With DFT (PBE), we obtain for CdZnS2 in R3m (+2.25% shear strain between [11-20] and [1-100]) a hole conductivity effective mass (directional harmonic mean) of 0.370 mₑ, a ΔE vs. the undeformed cell of 0.928 meV per atom and a stress in shear of 0.576 GPa.
Calculations on PbSi5N8 in R-3m with GFN1-xTB (tight binding) (remark: doubtful) yield a hole conductivity effective mass (directional harmonic mean) of 2.635 mₑ.